DFT results

According to TASK, a Si vacancy near the interface of SiO2 on the polar faces of 4H-SiC (5.8 Å into the 4H-SiC from interface 1, the Si face, (0001), of 4H-SiC against SiO2, at a site bonded to 4 C) (remark: one site in one model; the same calculation in HSE06 missed its lab check) has an ε(-2/-3) − E_VBM, 4H-SiC of 2.51 eV.